Relaxed structures from a DFT study of Ga on P's site at the B core of the 30° Shockley partial in BP (F-43m)

They can include metastable forms and reference structures, such as a clean host or a free molecule. Learned potentials proposed many of the starting structures, and made any amorphous part.

The defect in the perfect supercell (B288GaP287, charge -2), relaxed in r2SCAN:
576
Lattice="16.6672 -15.714 0 16.6672 15.714 0 0 0 12.8304" pbc="T T T"
P 16.667 -13.751 -0.001
B 18.518 -13.095 -0.001
P 12.963 -11.132 -0.001
P 18.52 -11.131 -0.001
B 14.815 -10.476 -0.001
B 20.371 -10.476 -0.001
P 9.26 -8.512 -0.001
P 14.816 -8.512 -0.001
P 20.374 -8.511 -0.001
B 11.111 -7.857 -0.001
B 16.667 -7.858 -0.001
P 11.112 -5.893 -0.001
P 16.668 -5.894 -0.001
P 22.215 -5.891 0.007
B 7.408 -5.238 -0.001
B 12.963 -5.238 -0.001
B 18.519 -5.239 -0.001
B 24.056 -5.245 0.001
P 7.408 -3.274 -0.001
P 12.964 -3.274 -0.001
P 18.521 -3.275 -0.001
P 24.077 -3.275 0
B 3.704 -2.619 0
B 9.26 -2.619 -0.001
B 14.816 -2.62 -0.001
B 20.372 -2.62 -0.001
B 25.927 -2.599 0.001
P 3.704 -0.655 -0.001
P 9.26 -0.655 -0.001
P 14.816 -0.656 -0.001
P 20.373 -0.656 -0.001
P 25.922 -0.648 0.007
B -0.002 -0.001 -0.001
B 5.555 0 0
B 11.112 0 0
B 16.668 0 -0.001
P 5.557 1.965 -0.001
P 11.113 1.964 -0.001
P 16.667 1.964 -0.001
P 22.224 1.963 -0.001
P 27.779 1.961 -0.001
B 7.408 2.62 -0.001
B 12.968 2.612 0.005
B 18.52 2.619 -0.001
B 24.075 2.62 -0.001
B 29.63 2.619 -0.001
P 12.966 4.572 0.003
P 24.074 4.583 -0.001
B 14.815 5.239 -0.001
B 20.371 5.238 -0.001
B 25.927 5.238 -0.001
P 20.37 7.203 -0.001
B 16.666 7.857 -0.001
B 22.223 7.858 -0.001
P 16.678 9.822 0.003
P 22.224 9.822 -0.001
B 18.527 10.474 0.005
P 18.519 12.439 -0.001
B 15.74 -13.096 1.603
P 15.741 -11.132 1.603
P 21.299 -11.13 1.603
B 12.037 -10.476 1.603
B 17.592 -10.477 1.603
P 12.037 -8.512 1.603
P 17.594 -8.512 1.603
P 23.152 -8.51 1.602
B 8.334 -7.857 1.603
B 13.889 -7.857 1.603
B 19.445 -7.858 1.603
P 8.335 -5.893 1.603
P 13.889 -5.894 1.603
P 19.441 -5.893 1.606
P 25.002 -5.891 1.601
B 10.186 -5.238 1.603
B 15.74 -5.24 1.602
B 21.288 -5.24 1.606
B 26.864 -5.246 1.611
P 4.631 -3.274 1.603
P 10.186 -3.274 1.603
P 15.742 -3.276 1.603
P 21.297 -3.275 1.604
P 26.851 -3.276 1.601
B 6.482 -2.619 1.603
B 12.038 -2.62 1.603
B 17.593 -2.62 1.603
B 23.15 -2.62 1.603
B 28.705 -2.622 1.601
P 0.925 -0.656 1.603
P 6.482 -0.654 1.603
P 12.039 -0.655 1.603
P 17.594 -0.655 1.603
P 23.149 -0.655 1.604
P 28.703 -0.659 1.602
B 2.777 0 1.603
B 8.334 0.001 1.603
B 13.892 -0.004 1.605
B 19.446 -0.001 1.603
B 25 0.009 1.606
B 30.555 -0.002 1.603
P 2.778 1.964 1.603
P 8.335 1.966 1.603
P 13.892 1.959 1.605
P 19.446 1.964 1.602
P 24.999 1.968 1.606
P 30.556 1.962 1.603
B 4.63 2.619 1.603
B 10.187 2.62 1.603
B 15.742 2.619 1.603
B 21.298 2.619 1.603
B 26.853 2.619 1.603
P 10.187 4.586 1.601
P 15.741 4.585 1.602
P 21.297 4.583 1.603
P 26.853 4.582 1.603
B 6.483 5.239 1.603
B 12.04 5.239 1.602
B 17.594 5.238 1.603
B 23.149 5.24 1.602
P 12.034 7.207 1.594
P 17.591 7.202 1.602
P 23.149 7.203 1.602
B 8.337 7.857 1.601
B 13.888 7.858 1.6
B 19.445 7.857 1.603
P 13.883 9.823 1.594
P 19.45 9.821 1.605
B 15.741 10.473 1.602
B 21.301 10.476 1.605
P 15.739 12.438 1.601
B 17.592 13.093 1.603
P 16.667 -13.751 3.207
B 18.518 -13.095 3.207
P 12.963 -11.132 3.207
P 18.52 -11.131 3.207
B 14.815 -10.477 3.207
B 20.371 -10.476 3.207
P 9.26 -8.512 3.207
P 14.815 -8.513 3.207
P 20.372 -8.511 3.207
B 11.112 -7.857 3.207
B 16.666 -7.858 3.207
B 22.224 -7.857 3.207
P 11.112 -5.893 3.207
P 16.664 -5.894 3.207
P 22.222 -5.892 3.207
B 7.411 -5.238 3.207
B 12.963 -5.239 3.207
B 18.512 -5.239 3.207
B 24.076 -5.242 3.207
P 7.409 -3.273 3.207
P 12.964 -3.275 3.207
P 18.518 -3.275 3.207
P 24.077 -3.276 3.207
P 29.628 -3.277 3.207
B 3.704 -2.619 3.207
B 9.26 -2.619 3.207
B 14.817 -2.622 3.207
B 20.37 -2.619 3.207
B 25.93 -2.619 3.207
P 3.704 -0.655 3.207
P 9.261 -0.654 3.207
P 14.818 -0.659 3.207
P 20.371 -0.655 3.207
P 25.925 -0.654 3.207
P 31.481 -0.658 3.207
B -0.001 -0.001 3.207
B 5.556 0 3.207
B 11.113 0 3.207
B 16.669 -0.001 3.207
B 22.223 0.001 3.207
B 27.779 -0.001 3.207
P 5.557 1.965 3.207
P 11.113 1.965 3.207
P 16.668 1.964 3.206
P 22.223 1.965 3.207
P 27.778 1.962 3.207
B 7.408 2.62 3.207
B 12.966 2.619 3.207
B 18.52 2.618 3.207
B 24.073 2.626 3.207
B 29.63 2.618 3.207
P 7.41 4.585 3.207
P 12.962 4.585 3.206
P 18.519 4.583 3.206
P 24.073 4.587 3.207
B 9.262 5.239 3.207
B 14.816 5.239 3.206
B 20.372 5.238 3.207
B 25.927 5.239 3.207
P 9.261 7.205 3.207
P 14.811 7.205 3.206
P 20.371 7.202 3.207
B 11.115 7.857 3.206
B 16.666 7.857 3.207
B 22.224 7.857 3.207
P 11.107 9.824 3.206
P 16.665 9.822 3.206
P 22.227 9.822 3.207
B 12.964 10.472 3.206
B 18.52 10.475 3.207
P 18.518 12.439 3.207
B 14.814 13.092 3.207
B 15.74 -13.096 4.811
P 15.741 -11.132 4.811
P 21.299 -11.13 4.811
B 12.037 -10.476 4.811
B 17.592 -10.477 4.811
P 12.037 -8.512 4.811
P 17.594 -8.512 4.811
P 23.152 -8.51 4.811
B 8.334 -7.857 4.811
B 13.889 -7.857 4.811
B 19.445 -7.858 4.811
P 8.335 -5.893 4.811
P 13.889 -5.894 4.811
P 19.441 -5.893 4.808
P 25.002 -5.891 4.813
B 10.186 -5.238 4.811
B 15.74 -5.239 4.812
B 21.288 -5.24 4.808
B 26.864 -5.246 4.801
P 4.631 -3.274 4.81
P 10.186 -3.274 4.811
P 15.742 -3.276 4.811
P 21.297 -3.275 4.81
P 26.851 -3.276 4.813
B 6.482 -2.619 4.811
B 12.038 -2.62 4.811
B 17.593 -2.62 4.811
B 23.15 -2.62 4.811
B 28.705 -2.622 4.812
P 0.925 -0.656 4.811
P 6.482 -0.654 4.811
P 12.039 -0.656 4.81
P 17.594 -0.655 4.811
P 23.15 -0.655 4.81
P 28.703 -0.659 4.811
B 2.777 0 4.811
B 8.334 0.001 4.811
B 13.892 -0.004 4.808
B 19.446 -0.001 4.811
B 25 0.009 4.808
B 30.555 -0.002 4.811
P 2.778 1.964 4.811
P 8.335 1.966 4.811
P 13.892 1.959 4.808
P 19.446 1.964 4.811
P 24.999 1.968 4.808
P 30.556 1.962 4.811
B 4.63 2.619 4.811
B 10.187 2.62 4.811
B 15.742 2.619 4.81
B 21.297 2.619 4.811
B 26.853 2.619 4.811
P 10.187 4.586 4.812
P 15.741 4.585 4.811
P 21.297 4.583 4.811
P 26.853 4.582 4.811
B 6.483 5.239 4.811
B 12.04 5.239 4.811
B 17.594 5.238 4.809
B 23.149 5.24 4.811
P 12.034 7.207 4.819
P 17.591 7.202 4.811
P 23.149 7.203 4.811
B 8.337 7.857 4.812
B 13.888 7.858 4.813
B 19.445 7.857 4.81
P 13.883 9.823 4.819
P 19.45 9.821 4.808
B 15.741 10.473 4.811
B 21.301 10.476 4.808
P 15.739 12.438 4.812
B 17.592 13.093 4.811
P 16.667 -13.751 6.415
B 18.518 -13.095 6.415
P 12.963 -11.132 6.415
P 18.52 -11.131 6.415
B 14.815 -10.476 6.415
B 20.371 -10.476 6.415
P 9.26 -8.512 6.415
P 14.816 -8.512 6.415
P 20.374 -8.511 6.415
B 11.111 -7.857 6.415
B 16.667 -7.858 6.415
B 22.224 -7.857 6.416
P 11.112 -5.893 6.415
P 16.668 -5.894 6.415
P 22.215 -5.891 6.407
B 7.408 -5.238 6.415
B 12.963 -5.238 6.415
B 18.519 -5.239 6.415
B 24.056 -5.245 6.414
P 7.408 -3.274 6.415
P 12.964 -3.274 6.415
P 18.52 -3.275 6.415
P 24.078 -3.276 6.414
P 29.627 -3.279 6.419
B 3.704 -2.619 6.414
B 9.26 -2.619 6.414
B 14.816 -2.62 6.415
B 20.372 -2.62 6.415
B 25.927 -2.599 6.414
P 3.704 -0.655 6.414
P 9.26 -0.655 6.414
P 14.816 -0.656 6.414
P 20.373 -0.656 6.415
P 31.481 -0.658 6.415
P 25.922 -0.648 6.407
B -0.002 -0.001 6.415
B 5.556 0 6.414
B 11.112 0 6.414
B 16.668 0 6.414
B 22.225 -0.001 6.415
B 27.779 -0.002 6.416
P 5.557 1.965 6.415
P 11.113 1.964 6.414
P 16.667 1.964 6.414
P 22.224 1.963 6.414
P 27.779 1.961 6.415
B 7.408 2.62 6.415
B 12.968 2.611 6.408
B 18.52 2.619 6.414
B 24.075 2.62 6.415
B 29.63 2.619 6.415
P 7.41 4.586 6.415
P 12.966 4.572 6.41
P 18.518 4.584 6.414
P 24.074 4.583 6.415
B 9.261 5.24 6.415
B 14.815 5.239 6.413
B 20.371 5.238 6.414
B 25.927 5.238 6.415
P 9.264 7.207 6.419
P 14.808 7.207 6.421
P 20.37 7.203 6.414
B 11.113 7.863 6.425
B 16.666 7.857 6.413
B 22.223 7.857 6.414
P 11.091 9.835 6.419
P 16.678 9.822 6.41
P 22.224 9.821 6.414
B 12.958 10.472 6.425
B 18.527 10.474 6.408
P 18.52 12.439 6.414
B 14.813 13.092 6.415
B 26.802 -5.202 7.933
B 15.741 -13.095 8.018
P 15.742 -11.132 8.018
P 21.3 -11.129 8.018
B 12.037 -10.477 8.019
B 17.593 -10.476 8.019
P 12.038 -8.513 8.019
P 17.595 -8.512 8.018
P 23.161 -8.506 8.02
B 8.334 -7.857 8.018
B 13.889 -7.858 8.019
B 19.447 -7.857 8.019
P 8.334 -5.893 8.018
P 13.89 -5.893 8.019
P 19.448 -5.893 8.019
P 25.012 -5.879 8.002
B 10.186 -5.238 8.018
B 15.741 -5.239 8.019
B 21.299 -5.24 8.019
P 4.629 -3.274 8.018
P 10.186 -3.274 8.018
P 15.742 -3.275 8.018
P 21.301 -3.275 8.018
P 26.843 -3.289 8.002
B 6.481 -2.619 8.018
B 12.038 -2.619 8.018
B 17.594 -2.62 8.018
B 23.152 -2.621 8.019
B 28.702 -2.632 8.024
P 0.926 -0.655 8.018
P 6.481 -0.655 8.018
P 12.038 -0.654 8.018
P 17.594 -0.655 8.018
P 23.151 -0.658 8.018
P 28.703 -0.668 8.02
B 2.777 0 8.018
B 8.333 0 8.018
B 13.891 -0.001 8.018
B 19.446 -0.001 8.018
B 25.003 -0.001 8.019
B 30.555 -0.002 8.019
P 2.779 1.965 8.018
P 8.334 1.964 8.019
P 13.89 1.963 8.017
P 19.445 1.964 8.018
P 25.001 1.962 8.019
P 30.556 1.961 8.018
B 4.63 2.619 8.018
B 10.186 2.62 8.017
B 15.742 2.62 8.018
B 21.298 2.619 8.018
B 26.853 2.617 8.019
P 10.187 4.585 8.02
P 15.739 4.585 8.018
P 21.297 4.583 8.018
P 26.853 4.581 8.018
B 6.483 5.24 8.019
B 12.048 5.229 8.001
B 17.593 5.238 8.018
B 23.149 5.239 8.018
P 12.028 7.189 8.035
P 17.59 7.203 8.018
P 23.148 7.202 8.018
B 8.345 7.864 8.024
B 13.881 7.863 8.023
B 19.444 7.857 8.018
P 13.899 9.835 8.035
P 19.445 9.821 8.017
B 15.753 10.469 8.001
B 21.297 10.476 8.018
P 15.74 12.438 8.02
B 17.591 13.094 8.017
B 16.67 -15.706 9.622
P 16.671 -13.746 9.622
B 18.521 -13.091 9.622
P 12.963 -11.133 9.622
P 18.522 -11.129 9.622
B 14.815 -10.477 9.622
B 20.373 -10.474 9.622
P 9.26 -8.513 9.622
P 14.816 -8.513 9.622
P 20.377 -8.509 9.622
B 11.111 -7.857 9.622
B 16.668 -7.858 9.622
B 22.228 -7.855 9.622
P 11.112 -5.893 9.622
P 16.668 -5.893 9.622
P 22.235 -5.891 9.622
B 7.408 -5.238 9.622
B 12.963 -5.238 9.622
B 18.519 -5.239 9.622
B 24.088 -5.241 9.622
P 7.407 -3.274 9.622
P 12.964 -3.274 9.622
P 18.521 -3.275 9.622
P 24.082 -3.279 9.622
P 29.649 -3.29 9.622
B 3.701 -2.621 9.622
B 9.259 -2.619 9.622
B 14.816 -2.62 9.622
B 20.373 -2.62 9.622
B 25.934 -2.63 9.622
P 3.702 -0.657 9.622
P 9.26 -0.654 9.622
P 14.816 -0.656 9.622
P 20.373 -0.656 9.622
P 25.929 -0.667 9.622
P 31.491 -0.649 9.622
B 5.552 -0.003 9.622
B 11.112 0.001 9.622
B 16.668 0 9.622
B 22.225 -0.001 9.622
B 27.779 -0.006 9.622
P 5.554 1.96 9.622
P 11.112 1.966 9.622
P 16.667 1.965 9.622
P 22.224 1.963 9.622
P 27.779 1.958 9.622
B 7.401 2.613 9.622
B 12.966 2.62 9.622
B 18.52 2.619 9.622
B 24.076 2.62 9.622
B 29.63 2.617 9.622
P 7.405 4.573 9.622
P 12.962 4.584 9.622
P 18.518 4.584 9.622
P 24.074 4.583 9.622
B 9.242 5.23 9.622
B 14.815 5.24 9.622
B 20.371 5.238 9.622
B 25.927 5.238 9.622
P 9.281 7.19 9.622
P 14.809 7.207 9.622
P 20.37 7.203 9.622
B 11.113 7.747 9.622
B 16.665 7.857 9.622
B 22.222 7.857 9.622
Ga 11.111 9.821 9.622
P 16.665 9.822 9.622
P 22.223 9.821 9.622
B 13.067 10.511 9.622
B 18.518 10.473 9.622
P 18.516 12.438 9.622
B 14.816 13.114 9.622
B 15.741 -13.095 11.226
P 15.742 -11.132 11.226
P 21.3 -11.129 11.226
B 12.037 -10.477 11.226
B 17.593 -10.476 11.226
P 12.038 -8.513 11.226
P 17.595 -8.512 11.226
P 23.161 -8.506 11.224
B 8.334 -7.857 11.226
B 13.889 -7.858 11.226
B 19.447 -7.857 11.225
P 8.334 -5.893 11.226
P 13.89 -5.893 11.226
P 19.448 -5.893 11.225
P 25.012 -5.878 11.243
B 10.186 -5.238 11.226
B 15.741 -5.239 11.226
B 21.299 -5.24 11.225
P 4.629 -3.274 11.226
P 10.186 -3.274 11.226
P 15.742 -3.275 11.226
P 21.3 -3.275 11.226
P 26.843 -3.289 11.243
B 6.481 -2.619 11.226
B 12.038 -2.619 11.226
B 17.594 -2.62 11.226
B 23.152 -2.621 11.225
B 28.701 -2.632 11.22
P 0.926 -0.655 11.226
P 6.481 -0.655 11.226
P 12.038 -0.654 11.226
P 17.594 -0.655 11.226
P 23.151 -0.658 11.226
P 28.703 -0.668 11.224
B 2.777 0 11.226
B 8.333 0 11.226
B 13.891 -0.001 11.226
B 19.446 -0.001 11.225
B 25.003 -0.001 11.225
B 30.555 -0.001 11.225
P 2.779 1.965 11.226
P 8.334 1.964 11.225
P 13.89 1.963 11.226
P 19.445 1.964 11.225
P 25.001 1.962 11.225
P 30.556 1.961 11.226
B 4.63 2.619 11.226
B 10.186 2.62 11.227
B 15.742 2.62 11.226
B 21.298 2.619 11.225
B 26.853 2.617 11.225
P 10.187 4.585 11.224
P 15.739 4.585 11.225
P 21.297 4.583 11.225
P 26.853 4.581 11.226
B 6.483 5.239 11.225
B 12.048 5.229 11.242
B 17.593 5.238 11.226
B 23.149 5.239 11.226
P 12.028 7.189 11.208
P 17.59 7.203 11.225
P 23.148 7.202 11.226
B 8.344 7.864 11.221
B 13.88 7.863 11.22
B 19.444 7.857 11.226
P 13.898 9.835 11.208
P 19.445 9.821 11.226
B 15.752 10.469 11.242
B 21.297 10.476 11.226
P 15.74 12.438 11.224
B 17.591 13.094 11.227
B 26.802 -5.202 11.31
B 22.224 -7.857 12.828
P 29.627 -3.279 12.824
P 31.481 -0.658 12.829
B 22.225 0 12.829
B 27.779 -0.001 12.828
P 7.41 4.586 12.829
P 18.518 4.584 12.829
B 9.261 5.241 12.829
P 9.264 7.207 12.825
P 14.808 7.207 12.822
B 11.113 7.864 12.818
P 11.091 9.836 12.824
B 12.957 10.472 12.818
B 14.813 13.092 12.829
